First-principles data

C6H4Cl2O2 [P21/c] | r2SCAN+rVV10 | average Bader volume of C 9.2 Å^3 | average Bader volume of H 4.3 Å^3 | average Bader volume of O 16.1 Å^3 | average Bader volume of Cl 28.6 Å^3
PdS6Br2 [P-1] | r2SCAN+rVV10 | average Bader volume of Pd 18.0 Å^3 | average Bader volume of S 21.9 Å^3 | average Bader volume of Br 31.8 Å^3
Y2Cu5Zn12 [R-3m] | r²SCAN | average Bader volume of Y 16.0 Å^3 | average Bader volume of Cu 13.6 Å^3 | average Bader volume of Zn 15.0 Å^3
Sc4CoGa [C2/c] | r²SCAN | average Bader volume of Sc 15.0 Å^3 | average Bader volume of Co 26.2 Å^3 | average Bader volume of Ga 37.4 Å^3
PtCu5Al6 [Immm] | r²SCAN | average Bader volume of Pt 27.9 Å^3 | average Bader volume of Cu 17.4 Å^3 | average Bader volume of Al 7.1 Å^3
Y2Pt6P [R-3m] | r²SCAN | average Bader volume of Y 13.6 Å^3 | average Bader volume of Pt 19.7 Å^3 | average Bader volume of P 11.7 Å^3
Na2MgIn [F-43m] | r²SCAN | average Bader volume of Na 10.7 Å^3 | average Bader volume of Mg 18.0 Å^3 | average Bader volume of In 61.9 Å^3
YbCrPoO6 [P-31c] | r²SCAN | average Bader volume of Yb 12.8 Å^3 | average Bader volume of Cr 7.1 Å^3 | average Bader volume of Po 12.6 Å^3 | average Bader volume of O 13.5 Å^3
Rh2AuAl3 [P4/mmm] | r²SCAN | average Bader volume of Rh 22.3 Å^3 | average Bader volume of Au 23.4 Å^3 | average Bader volume of Al 5.7 Å^3
Sr3Ag3Al [C2/m] | r²SCAN | average Bader volume of Sr 22.9 Å^3 | average Bader volume of Ag 38.0 Å^3 | average Bader volume of Al 20.9 Å^3
Nd2(C2O4)3·6H2O [P-1] | r2SCAN+rVV10 | average Bader volume of Nd 15.6 Å^3 | average Bader volume of H 1.8 Å^3 | average Bader volume of C 5.0 Å^3 | average Bader volume of O 16.3 Å^3
FrRb2HgF6 [P21/c] | r²SCAN | average Bader volume of Fr 40.7 Å^3 | average Bader volume of Rb 27.0 Å^3 | average Bader volume of Hg 16.3 Å^3 | average Bader volume of F 17.8 Å^3